Calculated properties

1. monoclinic Cl6F8NbO2Te2V [Pm]: DFT-HSE06 calculated band gap with spin-orbit coupling 4.20 eV